{"formula": "InGaZnO₄ (amorphous, low density, 5.53 g/cm³)", "case": "O atom (neighbours Ga at 1.86 Å (which has 4 O), Zn at 1.94 Å (4 O), Zn at 2.06 Å (4 O), Zn at 2.09 Å (5 O); 2.32 Å from the defect) at an O vacancy (charge +2; the missing O was bonded to 1 In and 3 Zn; nearest metals Zn at 2.1 Å, In at 2.2 Å, Zn at 2.7 Å, Zn at 2.8 Å and Ga at 3.3 Å)", "xc": "LAK on r2SCAN geometries", "remark": "such values missed their lab check; a learned potential made the glass", "¹⁷O quadrupole coupling C_Q (eQV_zz/h) [MHz]": -2.83, "electric field gradient asymmetry parameter": 0.72}